Calculated properties

Task: estimate the DD-PBE0 on HSE06 geometries result for C on N's site next to C on N's site in wurtzite AlN [P63mc] (charge +1, spin 1/2, about Cs symmetry, nucleus: Al with 3 N at 1.87 to 1.90 Å and 1 C at 2.04 Å, 2.04 Å from the atom with the most spin, mean of 2 alike) (remark: this charge is never the stable one; the isotropic part lacks core polarization).
Answer: isotropic ²⁷Al hyperfine coupling a 67.9 MHz and axial ²⁷Al hyperfine coupling b (A∥ = a + 2b) 10.1 MHz